DFT results

According to r2SCAN+rVV10, SrPaCl6 in R-3 has a bulk modulus B of 18 GPa.
According to r²SCAN, cubic ZrAgIn in F$\bar{4}$3m has a bulk modulus B of 100 GPa.
At the r2SCAN+rVV10 level, monoclinic Mg$_{3}$(BO$_{3}$)(OH)$_{2}$F in P2$_{1}$/m shows a bulk modulus B of 119 GPa.
According to r²SCAN, monoclinic Pd$_{7}$Se$_{2}$ in P2$_{1}$/c has a bulk modulus B of 145 GPa.
At the r²SCAN level, orthorhombic Mn$_{3}$Os$_{5}$ in Cmmm shows a bulk modulus B of 266 GPa.
At the r²SCAN level, tetragonal V$_{2}$B in I4/mcm shows a bulk modulus B of 255 GPa.
At the r²SCAN level, monoclinic CaMoB$_{3}$ in P2$_{1}$/m shows a bulk modulus B of 175 GPa.
According to r²SCAN, orthorhombic HfGaGe in Cmcm has a bulk modulus B of 118 GPa.
At the r2SCAN+rVV10 level, δ-Y$_{2}$S$_{3}$ in P2$_{1}$/m shows a bulk modulus B of 74 GPa.
At the r²SCAN level, orthorhombic Be$_{2}$PN$_{3}$ in Cmc2$_{1}$ shows a bulk modulus B of 231 GPa.
According to r²SCAN, tetragonal YZnSn$_{2}$ in P4/nmm has a bulk modulus B of 67 GPa.
According to r²SCAN, tetragonal Y$_{2}$SiTe in I4$_{1}$/amd has a bulk modulus B of 64 GPa.